Computed values

RuCo2Cu [P4/mmm]
functional: DFT-PBEsol
electronic DOS in a window of about ±0.4 eV centered on the Fermi energy: 1.216 states/eV per atom
spin polarization around the Fermi energy: -29.82 %
maximum atom-resolved spin moment: 1.691 μ_B

ScY2Mg [P4mm]
functional: r²SCAN+SOC
electronic DOS in a window of about ±0.4 eV centered on the Fermi energy: 1.337 states/eV per atom

AlAu2Pd3 [C2/m], neutral missing Au atom (site 3 of 3), periodic cell with 36 atoms
functional: HSE12s
electronic DOS in a window of about ±0.4 eV centered on the Fermi energy: 0.224 states/eV per atom

Nb5Te4 [I4/m], Ni at the Nb position (7-fold site), 1-in-15 replacement
functional: hybrid DFT (HSE06)
electronic DOS in a window of about ±0.4 eV centered on the Fermi energy: 0.381 states/eV per atom